crystal	symmetry	case	method	remark	result
InGaZnO₄ in the amorphous state	-	O atom (bonded to 2 In, 1 Ga and 1 Zn; 3.06 Å from the defect) at an O vacancy (charge +2; the missing O was bonded to 1 In, 1 Ga and 1 Zn; nearest metals In at 2.2 Å, Ga at 2.4 Å, Zn at 2.7 Å, Zn at 2.8 Å and In at 3.2 Å)	DFT (r2SCAN)	such values missed their lab check; a learned potential made the glass	¹⁷O quadrupole coupling C_Q (eQV_zz/h) 3.27 MHz; ηQ 0.62
In₂O₃ in the amorphous state	-	In atom (bonded to 6 O; 3.89 Å from the defect) at an O vacancy (charge 0; the missing O was bonded to 3 In; nearest metals In at 1.7 Å, In at 2.0 Å, In at 2.6 Å, In at 3.8 Å and In at 3.8 Å)	HSE06 on r2SCAN geometries	such values missed their lab check, which had only other elements; a learned potential made the glass; it may ionize in a larger cell	¹¹⁵In NMR quadrupolar coupling parameter C_Q -162 MHz
Si(111), with one OH on each top Si atom	-	etch step (*Si)3Si(OH) + HBr(g) → (*Si)3SiBr + H2O(g) (HBr replacing OH), 1.15 nm² cell	r2SCAN+rVV10	the saddle covers only a later part of the step	Si-Br distance at the transition state (a bond that the reaction forms) 2.82 Å; O-H distance at the transition state (a bond that the reaction forms) 0.99 Å; scissile Br–H bond length in the transition structure 3.09 Å; scissile Si–O bond length in the transition structure 1.92 Å
the aqueous half-reaction [Cu(NH3)2(H2O)4]²⁺ + e⁻ ⇌ [Cu(NH3)2]⁺ + 4 H2O	-	-	PBE0-D3(BJ)/SMD//B3LYP-D4 with 12 explicit outer waters	the method's mean absolute error on like measurements is 0.19 V	standard redox potential (vs. SHE) 0.33 V
gas-phase dissociative ionization e⁻ + W(vinyl)F5 → WF5 + C2H3⁺ + 2 e⁻	-	-	PBE0-D3(BJ)//ωB97X-D3(BJ)	not checked against measurements	minimum energy thermochemically required for the reaction at 0 K 11.08 eV
the aqueous cleavage of the W-O bond of WO2(OH)-OWO2OH (a cluster model of WO3) by NH3	-	3 further explicit waters, etchant at 1 mol/L, a path on which the metal first binds the new group	LC-ωPBE-D3(BJ)/SMD//B3LYP-D4	this method missed its lab check; includes the metal's uptake of water; the metal may hold too few waters; forms with a further bridge, which can be much lower, were left out	free energy of the pre-reaction complex with respect to the isolated reactants at 25 °C -54.9 kJ mol⁻¹; Gibbs free energy of the first transition state (W-N bond formation and H transfer) relative to the separated reactants at 25 °C 19.4 kJ mol⁻¹; free energy at 25 °C of the intermediate with the bond unbroken and a new non-aqua ligand on the metal centre, relative to the isolated reactants -52.8 kJ mol⁻¹; G_rel(TS2) at 25 °C (W–O bond rupture, isolated reactants = 0) 2.2 kJ mol⁻¹; G_rel of the product complex (25 °C, reference: infinitely separated reactants) -33.4 kJ mol⁻¹
gaseous InF2(CO)	-	name: carbonyldifluoroindium	ωB97M-V//ωB97X-D3(BJ)	not checked against measurements	IE_ad 8.24 eV
pristine NiSi(010) in the Pnma setting with b as the smallest lattice parameter	-	O atom (bonded to 2 Si of the surface) of reacted O3 (split into O (on Si) and 2 × O (on Ni and Si)), 0.89 nm⁻² coverage	PBEsol ΔSCF on r2SCAN+rVV10 geometries	not checked against measurements; the thin slab distorts; the surface is metastable, as it has a lower form; other products may be lower	change in O 1s binding energy from that of O bonded to O in O₃ vapour, after adding the surface's pre-adsorption work function -6.47 eV
bare β-Si₃N₄(0001) slab	-	etch step CF3I(g) → CF2 (on 1 N) + F (on 1 Si) + I (on 1 Si) (CF3I breaking its C-I bond), supercell cross-section 1.50 nm²	r2SCAN+rVV10	the surface is metastable, as it has a lower form; charges from the smooth valence density	net Bader charge on the Si atom involved in the reaction at the transition state 2.90 e; net Bader charge on the N atom involved in the reaction at the transition state -2.02 e; net Bader charge on the C atom involved in the reaction at the transition state 2.10 e; net Bader charge on the I atom involved in the reaction at the transition state -0.29 e
AlBrCl_ads → AlCl_ads + Br_ads on aluminum-terminated Al₃Ta(110)	-	-	harmonic transition-state theory on RPBE//rev-vdW-DF2	-	log₁₀ of the forward rate constant kf (s⁻¹) at 200 °C 7.2; log₁₀ of the forward rate constant kf (s⁻¹) at 300 °C 8.2; log₁₀ of the forward rate constant kf (s⁻¹) at 400 °C 8.8; log₁₀(k_−1/s⁻¹), reverse step, per site with θ = 1 for each reacting adsorbate, T = 300 °C 11.5
gas-phase reaction Zr(vinyl)(NMe2)3 → Zr(NMe2)3 + vinyl	-	-	ωB97M-V//PBE0-D3(BJ)	not checked against measurements	enthalpy of bond dissociation at 298 K 351.6 kJ mol⁻¹; Gibbs free energy of reaction at 298 K and 1 bar 302 kJ mol⁻¹; Gibbs free energy of reaction at 500 K and 1 bar 267 kJ mol⁻¹; Gibbs free energy of reaction at 700 K and 1 bar 232 kJ mol⁻¹
gas-phase dissociative electron attachment e⁻ + Si(OMe)3(OPh) → Si(OMe)2(OPh) + OCH3⁻	-	-	ωB97M-V//ωB97X-D3(BJ)	not checked against measurements	minimum energy thermochemically required for the reaction at 0 K 3.90 eV
the gas-phase reaction Si(OH)(OMe)3 → Si(OMe)3 + OH	-	-	a collision-limit estimate on CCSD(T)//PBE0-D3(BJ)	not checked against measurements	log10 k∞ (s⁻¹), upper bound, 200 °C -45.5; log10 k∞ (s⁻¹), upper bound, 300 °C -34.4; log10 k∞ (s⁻¹), upper bound, 400 °C -26.6
bare Cu(111)	-	reaction [CH3S]* + Ru(EtCp)2 → EtCp* + [CH3S]Ru(EtCp)* (Ru(EtCp)2 = bis(ethylcyclopentadienyl)ruthenium) at a full inhibitor layer of methanethiol (bound by MeSH → CH3S* + ½ H2; 6.1 per nm²), 1.48 nm² cell	optB88-vdW//r2SCAN+rVV10	not checked against measurements; a lower path may exist; from a constrained structure, not a true saddle	TS energy relative to separated reactants 1.04 eV; ΔE‡ (from the adsorbed state) 2.01 eV
NiZr₂P	P2₁/m	structure optimized with r2SCAN, axes chosen so that c > a > b	r2SCAN with spin–orbit coupling + Boltzmann transport with a constant relaxation time	the same calculation in r2SCAN missed its lab check on Hall coefficients for a constant mean free path; so anisotropic that a polycrystal's value can lie far from the mean	orientation-averaged normal Hall coefficient at 295 K (low field, negative for n-type conduction) 1.56 ×10⁻¹⁰ m³/C
gaseous C2F5Br	-	name: bromopentafluoroethane	ωB97X-D3(BJ)	-	Hirshfeld charge q(F) per atom -0.07 e; lowest Hirshfeld (stockholder) charge at any one carbon centre 0.11 e; most positive C net atomic charge by Hirshfeld partitioning 0.19 e; charge on the Br atom from Hirshfeld population analysis (HPA) 0.02 e